According to ωB97M-V//ωB97X-D3(BJ), gaseous AlH (name: aluminium monohydride) (remark: more diffuse functions might bind the anion more) has a weight of Al-centered 3p orbitals in the relaxed anion's excess-electron orbital of 99 % and a √⟨r²⟩ of the excess-electron orbital at the anion's equilibrium structure of 3.0 angstrom.
At the ωB97M-V//ωB97X-D3(BJ) level, gaseous AlH2(SMe) (name: dihydrido(methanethiolato)aluminium) shows a weight of Al-centered 3p orbitals in the relaxed anion's excess-electron orbital of 63 %, a weight of Al-centered 3s orbitals in the relaxed anion's excess-electron orbital of 15 %, a weight of S-centered 3p orbitals in the relaxed anion's excess-electron orbital of 9 %, a weight of H-centered 1s orbitals in the relaxed anion's excess-electron orbital of 7 %, a proportion of the additional electron's orbital in the relaxed negative ion not described by the free atoms' occupied shells of 6 % and a √⟨r²⟩ of the excess-electron orbital at the anion's equilibrium structure of 2.2 angstrom.
At the ωB97M-V//ωB97X-D3(BJ) level, gaseous Al(SH) (name: (sulfanyl)aluminium) (remark: more diffuse functions might bind the anion more) shows a weight of Al-centered 3p orbitals in the relaxed anion's excess-electron orbital of 95 % and a √⟨r²⟩ of the excess-electron orbital at the anion's equilibrium structure of 2.8 angstrom.
According to ωB97M-V//ωB97X-D3(BJ), gaseous AlMe2(vinyl) (name: dimethyl(vinyl)aluminium) (remark: the ion is at best metastable) has a weight of Al-centered 3p orbitals in the relaxed anion's excess-electron orbital of 53 %, a weight of Al-centered 3s orbitals in the relaxed anion's excess-electron orbital of 14 %, a weight of C-centered 2p orbitals in the relaxed anion's excess-electron orbital of 10 %, a weight of H-centered 1s orbitals in the relaxed anion's excess-electron orbital of 6 %, a proportion of the additional electron's orbital in the relaxed negative ion not described by the free atoms' occupied shells of 14 % and a √⟨r²⟩ of the excess-electron orbital at the anion's equilibrium structure of 2.6 angstrom.